A Ga atom (neighbours O at 1.84, 1.86, 1.88 and 1.91 Å; H at 1.91 Å; nearest metal Zn at 2.87 Å; 1.91 Å from the defect) at interstitial H (charge 0; as H on metal; nearest metals Ga at 1.9 Å, In at 2.4 Å, In at 2.5 Å, In at 2.6 Å and Ga at 2.9 Å) in amorphous 3:2:1 indium-gallium-zinc oxide was studied in r²SCAN (remark: a learned potential made the glass; this form is never the stable one in HSE06), where its s-projected atomic spin population (PAW sphere) equals -0.011 electrons, its p contribution to the atom's net spin in its projector augmented-wave (PAW) sphere equals -0.008 electrons and its d-orbital spin population in the atom's PAW sphere equals 0.020 electrons.

hydrogen interstitial (H_i) in amorphous Ga-Zn oxide with Ga:Zn = 1:1 (sample #3, 162 atoms) was studied in r2SCAN + transition-state theory (remark: a learned potential made the glass; the activation energy is too high, to judge by measurements), where its lg(D / cm² s⁻¹) at 100 °C for q = +1 equals -17.6, its lg(D / cm² s⁻¹) at 200 °C for q = +1 equals -13.9, its lg(D / cm² s⁻¹) at 300 °C for q = +1 equals -11.6 and its lg(D / cm² s⁻¹) at 400 °C for q = +1 equals -9.9.

Within rev-vdW-DF2//r2SCAN+rVV10, the reaction Mo(CO)6 → Mo(CO)5* + CO* at a full inhibitor layer of (dimethylamino)trimethylsilane (bound by SiMe3(NMe2) → SiC5H14N* + ½ H2; 2.0 per nm²), less one molecule per cell, on clean (110) surface of molybdenum (1.54 nm² surface unit cell) (remark: not checked against measurements) is found to have a final-state energy with products adsorbed, relative to reactants at infinite separation of -5.48 eV.

the reaction CH2CCH2* → CH2CCH* + H* on Cu(111) was studied in harmonic transition-state theory on RPBE//rev-vdW-DF2 (remark: the reactant is unbound in this method, so this means little), where its log10 of the forward rate constant in s⁻¹ at 200 °C equals 2.5, its log10 of the forward rate constant in s⁻¹ at 300 °C equals 4.4 and its log10 of the forward rate constant in s⁻¹ at 400 °C equals 5.7.

gaseous Zr(vinyl)Cl3 (name: trichloro(vinyl)zirconium) was studied in ωB97M-V without VV10//ωB97X-D3(BJ) (remark: not checked against measurements), where its mean electronic polarisability at zero frequency equals 15.8 Å³.

Within ωB97M-V//r2SCAN+rVV10, the reaction Sc* + 3 F* + 2 SiBr4(g) → Sc vacancy + ScFBr2(g) + 2 SiFBr3(g) at a top Sc atom (originally bonded to 5 F) on ScF3(100) slab at its fivefold-coordinated site (surface unit cell of 1.62 nm²) (remark: r2SCAN+rVV10 missed its lab check on which materials etch; the vacancy's form may be peculiar to r2SCAN+rVV10) is found to have a ΔE_overall per atom removed of 4.58 eV.

Within scalar-relativistic r2SCAN, an isolated system of one neutral scandium atom and one neutral rhodium atom (lowest electronic state identified) is found to have a ΔE from the lowest to the next-lowest electronic configuration found at R = 0.35 Å of 0.07 eV, a ΔE from the lowest to the next-lowest electronic configuration found at R = 0.4 Å of 0.18 eV, a ΔE from the lowest to the next-lowest electronic configuration found at R = 0.45 Å of 0.88 eV, a ΔE from the lowest to the next-lowest electronic configuration found at R = 0.5 Å of 0.25 eV, a ΔE from the lowest to the next-lowest electronic configuration found at R = 0.6 Å of 0.55 eV and a ΔE from the lowest to the next-lowest electronic configuration found at R = 1.4 Å of 0.93 eV.

solute hydrogen at the asymmetric (10 -6 -4 1)/(8 -6 -2 -9) interface between two hcp ruthenium grains misoriented by 70° (lowest-energy configuration from the search, coverage 7.94 nm⁻²) was studied in r²SCAN (remark: the solute changed the boundary's structure; a lower structure may exist), where its minimum H-Ru distance equals 1.80 Å, its average net Bader charge per H solute atom equals -0.23 e and its average Voronoi volume of the H solute atoms equals 9.3 Å³.

an isolated system of one neutral hydrogen atom and one neutral germanium atom (lowest electronic state found, relative to the separated-atom limit) was studied in scalar-relativistic CCSD(T) (remark: not checked against measurements), where its two-body interaction energy at 0.05 Å separation equals 6268.3 eV, its two-body interaction energy at 0.07 Å separation equals 3936.0 eV, its two-body interaction energy at 0.1 Å separation equals 2314.1 eV, its two-body interaction energy at 0.125 Å separation equals 1620.7 eV, its two-body interaction energy at 0.15 Å separation equals 1186.7 eV and its two-body interaction energy at 0.2 Å separation equals 684.9 eV.

La at a substitutional site (La_C) in cubic diamond (C) (in the q = +1 charge state) was studied in r2SCAN + T-matrix (remark: not checked against measurements), where its ν_res for phonon scattering equals 5.4 THz.

one Sn atom on free-standing monolayer 1H-MoSe2 with two neighbouring empty Se columns was studied in HSE06+rVV10 on r2SCAN+rVV10 geometries (remark: the same calculation in r2SCAN+rVV10 missed its lab check), where its adsorption energy at the most stable site, relative to the isolated atom (positive = bound) equals 3.98 eV, its ΔETS for atom permeation, referenced to the gas-phase atom equals -2.66 eV, its relative energy of the deepest site (zero: adatom on pristine sheet) equals -2.87 eV and its transition-state energy for passing through the sheet, relative to an adatom on the pristine sheet equals -1.55 eV.

A surface Ir atom (bonded to 9 Ir, and to S of the adsorbate; 0.1 Å above the adsorbate-free surface's top heavy atom) beside intact adsorbed MeSH on pristine iridium (111) substrate (surface concentration Γ = 0.98 nm⁻²) was studied in r2SCAN ΔSCF on r2SCAN+rVV10 geometries (remark: its lab check passed, but had no case like this), where its EB(Ir 4f7/2) (EF = 0, calibrated to one experimental line) equals 60.70 eV, its Ir 4f7/2 relative binding energy (substrate line set to zero) equals -0.11 eV, its initial-state contribution to the substrate-referenced iridium 4f7/2 binding-energy shift equals -0.27 eV and its Ir 4f7/2 final-state shift vs. the substrate line equals 0.16 eV.

Ge/Ti co-substituted ZrO2 (monoclinic, P21/c) with cation fractions of 3.12% and 3.12%, respectively (0 GPa, Zr30GeTiO64 quasirandom supercell, single configuration) was studied in LDA, where its average clamped static dielectric constant equals 20.1, its lowest principal static κ at fixed strain equals 16.4, its middle principal static relative permittivity at fixed strain equals 20.7 and its maximum principal value of the clamped static dielectric tensor (constant strain) equals 23.1.

Within r2SCAN+rVV10, the reaction SiCl2(g) + H* → SiHCl2* (insertion in a surface bond) at a surface Si atom on 4H-polytype SiC(11-20) covered by H (surface cell area 1.07 nm²) is found to have a QTAIM (Bader) charge of the reacting H atom at the transition state of -0.73 e.

The reaction C5H7O2* + H2 → Hacac + H* at a full inhibitor layer of acetylacetone (enol) (bound by Hacac + OH* → C5H7O2* + H2O; 2.8 per nm²) on OH-covered wurtzite CoO(0001) (5.7 bridging OH/nm²) as a model for the native oxide on Co (surface cell area 1.40 nm², p = 10 Pa) was studied in transition-state theory on HSE06-D3(BJ)//r2SCAN+rVV10 (remark: r2SCAN+rVV10 missed its lab check on layers' densities and losses), where its kB T² d ln k_des/dT for the gaseous product at 250 °C equals 0.59 eV and its log10 of the desorption rate constant of the gaseous product in s⁻¹ at 250 °C equals 12.4.

the surface reaction Ti(NH2)F3_ads → Ti(NH)F3_ads + H_ads on TiN(100), N/Ti termination was studied in harmonic transition-state theory on r2SCAN+rVV10//rev-vdW-DF2 (remark: the same calculation in rev-vdW-DF2 missed its lab check on barriers), where its log10 of the forward rate constant in s⁻¹ at 200 °C equals -0.8, its log10 of the forward rate constant in s⁻¹ at 300 °C equals 1.6, its log10 of the forward rate constant in s⁻¹ at 400 °C equals 3.2 and its log₁₀(k_−1/s⁻¹), reverse step, per site with θ = 1 for each reacting adsorbate, T = 300 °C equals 6.5.

Within r²SCAN, the arsenic vacancy in the gallium core of the 30° Shockley partial in GaAs (F-43m) (Burgers vector 1/6⟨112⟩, line along ⟨110⟩, glide plane (111), core structure: glide set, with its core atoms paired along the line, one defect per 16.0 Å of line) (remark: this method missed its lab check in Si) is found to have a dislocation binding energy of the defect with charge 0, positive if attractive of 1.13 eV.

Within r2SCAN+rVV10, a shorted capacitor of tetragonal (P4mm) PbTiO3 (001) between Rh(001) electrodes (17 cation planes thick, ending in TiO2, fcc Rh strained to fit the film, abrupt single-domain model, planes counted from the interface that the polarization points away from) (remark: not checked against measurements) is found to have a layer-resolved density of states at EF for cation layer 1 of 0.077 per eV per cation, a layer-resolved density of states at EF for cation layer 2 of 0.0070 per eV per cation, a layer-resolved density of states at EF for cation layer 3 of 0.0022 per eV per cation, a layer-resolved density of states at EF for cation layer 4 of 0.00028 per eV per cation, a layer-resolved density of states at EF for cation layer 5 of 9.4e-05 per eV per cation and a layer-resolved density of states at EF for cation layer 6 of 1.8e-05 per eV per cation.

V_O in low-density a-InGaZnO4 (5.53 g/cm³) (sample #1, 168 atoms) was studied in HSE06 (remark: a learned potential made the glass; not checked against measurements), where its long-range diffusion barrier relative to the most stable site, q = +2 equals 1.53 eV.

C on Al's site in AlSb (F-43m) was studied in G₀W₀@r2SCAN + r2SCAN+rVV10 relaxation energies (remark: spin-orbit coupling matters here, and is left out; not converged with the cell's size; not checked against measurements), where its (+/0) charge transition level above the VBM equals 0.80 eV and its acceptor ionization energy (0/−) equals 1.21 eV.

one Au atom on substrate-free monolayer 1H-WS2 with one vacant W site was studied in RPBE on r2SCAN+rVV10 geometries (remark: the same calculation in r2SCAN+rVV10 missed its lab check), where its adsorption energy at the most stable site, relative to the isolated atom (positive = bound) equals 2.08 eV and its relative energy of the deepest site (zero: adatom on pristine sheet) equals -1.83 eV.

an isolated system of one neutral iridium atom and one neutral mercury atom (b = 0 trajectory on the lowest electronic state found, as a function of relative translational energy) was studied in scalar-relativistic CCSD(T) (remark: not checked against measurements; lacks spin-orbit coupling, which matters here), where its distance of closest approach r0 at E = 1 eV equals 2.218 Å and its distance of closest approach r0 at E = 30 eV equals 1.572 Å.

electron-impact ion-pair formation from gas-phase SeOBr giving SeO⁺ and Br⁻ was studied in CCSD(T)//ωB97X-D3(BJ) (remark: not checked against measurements), where its thermochemical onset at 0 K equals 8.34 eV.

Within PBE0-D3(BJ), the gas-phase reaction LaCp2I → LaCp2 + I is found to have a reactant La-I distance to the leaving group of 3.041 Å, a total Wiberg-Mayer bond order to the leaving ligand of 0.91, a compliance-based force constant of the bond that breaks of 95 N/m, a net Bader charge on the leaving group in the reactant of -0.73 e and a De to unrelaxed fragments of 423 kJ mol⁻¹.